Computed values

gas-phase reaction Hf(OMe)4 + H2S → Hf(OMe)3(SH) + MeOH
functional: r2SCAN-D4//PBE0-D3(BJ)
remark: not checked against measurements; the saddle lies below the separated products; the barrier from the reactants' complex may be much higher
apparent enthalpy barrier of the single step at 298 K, relative to infinitely separated reactants: -1.4 kJ mol⁻¹

IrSi [Pnma, No. 62], O_i diffusion, highest TS for 3D diffusion, O coordination: 1 Si + 1 Ir, off-lattice host Si
functional: r2SCAN
lower vibrational energy ħω of O perpendicular to the migration path (host atoms fixed): 17 meV
higher O vibrational frequency ħω normal to the jump path in a rigid host lattice: 111 meV

one Pt atom on free-standing graphene with a 21.8° tilt boundary of pentagons and heptagons
functional: r2SCAN+rVV10
remark: not checked against measurements; assumes that the spin changes freely
activation energy for penetration of the sheet from the site where it lands: 4.98 eV

an adatom of P on free-standing monolayer 2H-WSe2
functional: HSE06
remark: the same atoms are lower as another defect; not checked against measurements
formation energy when neutral (from black P): 3.26 eV

low-density a-InGaZnO4 (ρ = 4.75 g/cm³), O atom (bonded to 2 In and 1 Zn; 3.75 Å from the defect) at an O vacancy (charge +2; the missing O was bonded to 2 In and 1 Ga; nearest metals In at 2.2 Å, Ga at 2.3 Å, Zn at 2.8 Å and In at 3.3 Å)
functional: LAK on r2SCAN geometries
remark: such values missed their lab check; a learned potential made the glass; includes a lasting rearrangement of the glass
NQCC C_Q for ¹⁷O: 3.61 MHz

ferroelectric LiNbO3, Mg_i
functional: HSE06
remark: a lower state may be missing; the host's gap is unsure; the guest may have taken a host atom's site; this method missed its lab check
charge-state transition level (+2/+1) referenced to the VBM: 4.60 eV
charge-state transition level (+2/+1) under the CBM: 0.63 eV

monoclinic HfO2 [P21/c, No. 14], In_Hf-V_O pair, 3-coordinate O site, mean O–Hf bond length 2.08 Å, spin-only moments 0 μB (charge +1) and 1 μB (charge 0)
functional: HISS
remark: one charge is never the lowest (negative U); such barriers missed their lab check, and real ones can be far lower
ΔEb for electron capture, q = +1 (classical, from potential energy curves along the configuration coordinate): 0.09 eV
Marcus barrier for electron capture in charge state +1: 0.06 eV

Si(NH2)3-NHSiH3 + NH4⁺/HF2⁻ reaction in water (Si–N cleavage, silicon nitride cluster model), 3 additional explicit water molecules, 1 M preassociated etchant, associative pathway
functional: ωB97M-V/C-PCM//B3LYP-D4
remark: this method missed its lab check; the change with temperature is unreliable; probably overstates the barrier, as another protonated group would leave first; ωB97M-V's Si-N barriers are far below those from measured etch rates
common logarithm of the transition-state theory (TST) rate per bond per second with 1 molar pre-associated etchant at 80 °C: 5.9

ZrO2 (Pca2₁), in-plane cell vectors of the polar phase's (111) plane scaled by -1% biaxial strain, own orientation of lowest energy
functional: r2SCAN
remark: not checked against measurements
relative energy with respect to the ferroelectric Pca2_1 film: 0.0 meV per formula unit

aqueous conversion of [NbO(OH)3(H2O)2] and C6H6O2 into [NbO(C6H5O2)(OH)2(H2O)] with elimination of 2 H2O, ligand, in any protonation state: catecholate
functional: PBE0-D3(BJ)/SMD//B3LYP-D4 with 12 explicit outer waters
remark: not checked against measurements, and ωB97M-V/SMD's mean absolute error on binding constants is 1.8 log units
logarithmic equilibrium constant log K at 25 °C: 6.4

anatase TiO2 supercell of 8 formula units with 1 In and 1 V substituting for Ti, lowest arrangement found, stress-free, space group Cmm2
functional: r2SCAN+rVV10
remark: not checked against measurements
mean bond distance around Ti: 1.939 angstrom
ECN of Ti: 5.8
mean bond distance around In: 2.144 angstrom
ECN of In: 5.8
mean bond distance around V: 1.798 angstrom
ECN of V: 4.9

prereactive complex for Mo(CO)5(g) + Si(NH2)(OSiH3)3(g) → MoH(NHSi(OSiH3)3)(CO)5(g), singlet; second reactant: a molecular model of an amino group on oxide; surface modeled: silicon oxynitride
functional: ωB97M-V//ωB97X-D3(BJ)
remark: not checked against measurements
enthalpy relative to the separated reactants at 298 K: -115.2 kJ mol⁻¹

silicon vacancy on the (001)-oriented surface of C49-structured ZrSi2 with both Si and Zr in the terminating layer, unreconstructed
functional: PBEsol
remark: the same calculation in r2SCAN missed its lab check on pure metals' adatoms; this ideal face wouldn't be stable in equilibrium
energy barrier to migration parallel to [100]: 0.96 eV
E_f + Em, diffusion ∥ [100], stoichiometric, 300 °C: 1.93 eV
saddle-point energy for migration along [100] relative to the path's lowest metastable state: 0.63 eV

the gas-phase reaction SnH2Me2 → SnH2Me + Me
functional: a collision-limit estimate on CCSD(T)//PBE0-D3(BJ)
remark: not checked against measurements
upper bound on log10(k∞/s⁻¹) at 200 °C: -13.6
upper bound on log10(k∞/s⁻¹) at 300 °C: -8.0
upper bound on log10(k∞/s⁻¹) at 400 °C: -4.1

fluorinated MgO(111), with 13.1 bridging F per nm², after replacing 4.4 O per nm² by 2 F each, reaction O(surface) + F2(g) → 2 F(surface) + 1/2 O2(g), 0.92 nm² cell
functional: rev-vdW-DF2//r2SCAN+rVV10
remark: not checked against measurements; a rebuilt layer, which a real surface needn't reach
mean energy change of the reaction on going from zero to this coverage: -4.54 eV

amorphous SiO2 with 4.1 OH/nm², bis(ethylcyclopentadienyl)ruthenium adsorbed on a full inhibitor layer of (dimethylamino)trimethylsilane (bound by SiMe3(NMe2) + H* → SiC3H9* + C2H7N; 2.8 per nm²), less one molecule per cell,, 1.45 nm² supercell, gas pressure 10 Pa
functional: transition-state theory on optB88-vdW//r2SCAN+rVV10
remark: not checked against measurements; one patch of a glass that a learned potential made; the slab has a lower form; with estimated vibrations
log10(θ) at adsorption-desorption equilibrium for the intact molecule, 250 °C, reactions ignored: -5.2